First-principles data

rev-vdW-DF2 gives Ru(C6H6)(chd) adsorbed on Ru(0001) (chd: 1,3-cyclohexadiene) (remark: this method missed its lab check on binding energies) a ΔG_ads (harmonic approximation, 200 °C, 10 Pa) of -0.45 eV, a ΔG_ads (harmonic approximation, 300 °C, 10 Pa) of -0.17 eV and a ΔG_ads (harmonic approximation, 400 °C, 10 Pa) of 0.10 eV. ωB97M(2)//PBE0-D3(BJ) predicts that the gas-phase reaction HfCp(NMe2)3 → HfCp(NMe2)2 + NMe2 (remark: not checked against measurements) has a bond dissociation enthalpy at 298 K of 383.1 kJ mol⁻¹.